Computed values

formula  space group  system  functional  mean NN distance [angstrom]  distance between the top and bottom atomic planes of the slab [angstrom]  min. internuclear distance [angstrom]
AlGa<sub>3</sub>N<sub>4</sub>(010)  Cm  d<sub>slab</sub> = 4.7 Å  DFT-PBEsol  1.855  3.271  1.798